First-principles data

1. sinoite (Si2N2O), N vacancy adjacent to a H interstitial (V_N–H_i), charge -2, atom: O with 2 Si at 1.59 to 1.78 Å, 2.4 Å from the defect: r2SCAN ΔSCF (remark: such values missed their lab check) O 1s binding energy shift with respect to the pristine bulk -2.79 eV, initial-state contribution to the O 1s core-level shift relative to the perfect crystal -2.35 eV, final-state term of the O 1s CLS (referenced to the defect-free bulk) -0.44 eV